DFT results

| compound | symmetry | method | density of states within about 0.2 eV of the Fermi level [states/eV per atom] |
|---|---|---|---|
| Sc2O | P63mc | r2SCAN+D3(BJ) | 0.879 |
| Ga2Sc2La | I4/mmm, tetragonal | r2SCAN+rVV10 | 0.687 |